Within r²SCAN with half a core hole, an O atom (neighbours Ga at 1.86 Å (which has 4 O), Ga at 1.90 Å (5 O), Ga at 1.99 Å (5 O)) in amorphous gallium zinc oxide with an atomic Ga:Zn ratio of 5:1 (undefected host, quenched structure no. 5, broadening width 1 eV, energies corrected to reproduce the experimental peak in ZnO) (remark: not checked against measurements; a learned potential made the glass) is found to have a X-ray absorption cross-section σ at O K-edge peak 1 of 2 of 1.45 Mb and a σ_abs at O K-edge peak 2 of 2 of 0.70 Mb.
An O atom (neighbours Ga at 1.91 Å (which has 5 O), Ga at 2.00 Å (5 O), In at 2.10 Å (5 O)) in amorphous In-Ga oxide (In:Ga = 1:2) (defect-free, quenched sample 3, 1 eV broadening, energy scale calibrated to ZnO's measured peak) was studied in LAK with a full core hole on r²SCAN geometries (remark: not checked against measurements; a learned potential made the glass), where its X-ray absorption cross-section σ at O K-edge peak 1 of 5 equals 0.83 Mb, its σ_abs at O K-edge peak 2 of 5 equals 0.83 Mb, its maximum cross-section of the 3rd of 5 peaks in the O K-edge absorption spectrum equals 0.90 Mb, its O K-edge absorption cross section at the 4th of 5 peaks equals 0.60 Mb and its O K-edge absorption cross section at the 5th of 5 peaks equals 0.48 Mb.
An O atom (of a hydroxyl; neighbours In at 2.16 Å (which has 6 O), In at 2.25 Å (5 O); H at 0.981 Å; 0.98 Å from the defect) at interstitial H (charge +1; as a hydroxyl; nearest metals In at 2.6 Å, In at 2.6 Å, In at 2.6 Å, In at 2.8 Å and In at 3.4 Å) in amorphous indium zinc oxide with an atomic In:Zn ratio of 5:1 (broadening width 1 eV, energies corrected to reproduce the experimental peak in ZnO) was studied in r²SCAN with a full core hole (remark: not checked against measurements; a learned potential made the glass), where its X-ray absorption cross-section σ at O K-edge peak 1 of 3 equals 0.97 Mb, its σ_abs at O K-edge peak 2 of 3 equals 0.97 Mb and its maximum cross-section of the 3rd of 3 peaks in the O K-edge absorption spectrum equals 0.39 Mb.
An O atom (neighbours Ga at 1.83 Å (which has 4 O), Ga at 1.84 Å (4 O), Zn at 2.13 Å (4 O); 3.5 Å from the defect) at an O vacancy (charge +2; the missing O was bonded to 1 Ga and 2 Zn; nearest metals Ga at 1.9 Å, Zn at 2.6 Å, Zn at 3.0 Å, Ga at 3.0 Å and Zn at 3.6 Å) in amorphous gallium zinc oxide with an atomic Ga:Zn ratio of 1:2 (broadening width 1 eV, energies corrected to reproduce the experimental peak in ZnO) was studied in r²SCAN with a full core hole (remark: not checked against measurements; a learned potential made the glass), where its X-ray absorption cross-section σ at O K-edge peak 1 of 3 equals 0.99 Mb, its σ_abs at O K-edge peak 2 of 3 equals 1.00 Mb and its maximum cross-section of the 3rd of 3 peaks in the O K-edge absorption spectrum equals 0.50 Mb.
Within r²SCAN with a full core hole, an O atom (neighbours Ga at 1.90 Å (which has 4 O), In at 2.28 Å (5 O), In at 2.34 Å (6 O), In at 2.35 Å (5 O); 2.48 Å from the defect) at an O vacancy (charge 0; the missing O was bonded to 4 In; nearest metals In at 1.7 Å, In at 2.1 Å, In at 2.1 Å, In at 2.3 Å and Ga at 3.3 Å) in amorphous mixed oxide of indium, gallium and zinc in the atomic proportions 3:2:1 (broadening width 1 eV, energies corrected to reproduce the experimental peak in ZnO) (remark: not checked against measurements; a learned potential made the glass) is found to have a X-ray absorption cross-section σ at O K-edge peak 1 of 3 of 0.87 Mb, a σ_abs at O K-edge peak 2 of 3 of 1.14 Mb and a maximum cross-section of the 3rd of 3 peaks in the O K-edge absorption spectrum of 0.34 Mb.
Within LAK with a full core hole on r²SCAN geometries, an O atom (neighbours Ga at 1.79 Å (which has 4 O), Ga at 1.95 Å (5 O), Zn at 1.97 Å (4 O)) in amorphous mixed oxide of indium, gallium and zinc in the atomic proportions 1:4:1 (undefected host, quenched structure no. 6, broadening width 1 eV, energies corrected to reproduce the experimental peak in ZnO) (remark: not checked against measurements; a learned potential made the glass) is found to have a X-ray absorption cross-section σ at O K-edge peak 1 of 5 of 0.95 Mb, a σ_abs at O K-edge peak 2 of 5 of 0.89 Mb, a maximum cross-section of the 3rd of 5 peaks in the O K-edge absorption spectrum of 0.70 Mb, an O K-edge absorption cross section at the 4th of 5 peaks of 0.69 Mb and an O K-edge absorption cross section at the 5th of 5 peaks of 0.64 Mb.
Within r²SCAN with a full core hole, an O atom (of a hydroxyl; neighbours In at 2.22 Å (which has 5 O), Ga at 2.22 Å (6 O), In at 2.43 Å (6 O); H at 0.971 Å; 0.97 Å from the defect) at interstitial H (charge +1; as a hydroxyl; nearest metals In at 2.6 Å, Ga at 2.6 Å, In at 2.7 Å, In at 2.8 Å and In at 3.5 Å) in amorphous indium gallium oxide with an atomic In:Ga ratio of 2:1 (broadening width 1 eV, energies corrected to reproduce the experimental peak in ZnO) (remark: not checked against measurements; a learned potential made the glass) is found to have an O K-edge peak absorption cross section (single peak) of 1.54 Mb.
Within r²SCAN with half a core hole, an O atom (neighbours Ga at 1.84 Å (which has 4 O), Ga at 1.90 Å (5 O), In at 2.13 Å (5 O)) in amorphous indium gallium oxide with an atomic In:Ga ratio of 1:5 (undefected host, quenched structure no. 5, broadening width 1 eV, energies corrected to reproduce the experimental peak in ZnO) (remark: not checked against measurements; a learned potential made the glass) is found to have an O K-edge peak absorption cross section (single peak) of 1.20 Mb.
Within r²SCAN with a full core hole, an O atom (neighbours Ga at 1.89 Å (which has 4 O), Ga at 1.91 Å (4 O), Ga at 1.98 Å (4 O); 1.68 Å from the defect) at an O vacancy (charge +2; the missing O was bonded to 1 In and 2 Ga; nearest metals Ga at 1.6 Å, Ga at 2.1 Å, In at 2.3 Å, In at 3.3 Å and Zn at 3.6 Å) in a-InGaZnO4 model prepared by cooling at 270 K/ps (broadening width 1 eV, energies corrected to reproduce the experimental peak in ZnO) (remark: not checked against measurements; a learned potential made the glass; includes a lasting rearrangement of the glass) is found to have a X-ray absorption cross-section σ at O K-edge peak 1 of 2 of 1.29 Mb and a σ_abs at O K-edge peak 2 of 2 of 0.48 Mb.
Within r²SCAN with a full core hole, an O atom (neighbours Ga at 1.83 Å (which has 4 O), Zn at 1.93 Å (4 O), Zn at 2.02 Å (4 O), Zn at 2.19 Å (5 O)) in amorphous mixed oxide of indium, gallium and zinc in the atomic proportions 2:3:1 (undefected host, quenched structure no. 2, broadening width 1 eV, energies corrected to reproduce the experimental peak in ZnO) (remark: not checked against measurements; a learned potential made the glass) is found to have a X-ray absorption cross-section σ at O K-edge peak 1 of 2 of 1.48 Mb and a σ_abs at O K-edge peak 2 of 2 of 0.38 Mb.
Within r²SCAN with half a core hole, an O atom (neighbours Ga at 1.87 Å (which has 4 O), Zn at 2.00 Å (4 O), Zn at 2.07 Å (4 O), Zn at 2.15 Å (4 O); 3.15 Å from the defect) at an O vacancy (charge +2; the missing O was bonded to 1 In, 1 Ga and 2 Zn; nearest metals Zn at 2.6 Å, In at 2.6 Å, Ga at 2.7 Å, Zn at 2.8 Å and Ga at 3.2 Å) in amorphous mixed oxide of indium, gallium and zinc in the atomic proportions 1:1:4 (broadening width 1 eV, energies corrected to reproduce the experimental peak in ZnO) (remark: not checked against measurements; a learned potential made the glass) is found to have a X-ray absorption cross-section σ at O K-edge peak 1 of 4 of 1.15 Mb, a σ_abs at O K-edge peak 2 of 4 of 1.21 Mb, a maximum cross-section of the 3rd of 4 peaks in the O K-edge absorption spectrum of 0.52 Mb and an O K-edge absorption cross section at the 4th of 4 peaks of 0.53 Mb.
Within r²SCAN with a full core hole, an O atom (neighbours Ga at 1.93 Å (which has 4 O), Ga at 1.93 Å (4 O), Zn at 1.99 Å (4 O), Zn at 2.20 Å (4 O); 2.36 Å from the defect) at an O vacancy (charge +2; the missing O was bonded to 1 In, 2 Ga and 1 Zn; nearest metals In at 2.2 Å, Ga at 2.3 Å, Ga at 2.3 Å, Zn at 2.4 Å and Ga at 3.2 Å) in amorphous mixed oxide of indium, gallium and zinc in the atomic proportions 1:2:1 (broadening width 1 eV, energies corrected to reproduce the experimental peak in ZnO) (remark: not checked against measurements; a learned potential made the glass; includes a lasting rearrangement of the glass) is found to have a X-ray absorption cross-section σ at O K-edge peak 1 of 2 of 1.71 Mb and a σ_abs at O K-edge peak 2 of 2 of 0.38 Mb.
Within LAK with a full core hole on r²SCAN geometries, an O atom (neighbours Ga at 1.88 Å (which has 4 O), Ga at 1.91 Å (4 O), Zn at 1.91 Å (3 O); 2.35 Å from the defect) at an O vacancy (charge +2; the missing O was bonded to 1 Ga and 3 Zn; nearest metals Ga at 2.1 Å, Zn at 2.2 Å, Zn at 2.3 Å, Zn at 2.4 Å and Zn at 3.7 Å) in amorphous Ga-Zn oxide (Ga:Zn = 1:1) (1 eV broadening, energy scale calibrated to ZnO's measured peak) (remark: not checked against measurements; a learned potential made the glass) is found to have a X-ray absorption cross-section σ at O K-edge peak 1 of 5 of 0.92 Mb, a σ_abs at O K-edge peak 2 of 5 of 0.79 Mb, a maximum cross-section of the 3rd of 5 peaks in the O K-edge absorption spectrum of 0.61 Mb, an O K-edge absorption cross section at the 4th of 5 peaks of 0.55 Mb and an O K-edge absorption cross section at the 5th of 5 peaks of 0.42 Mb.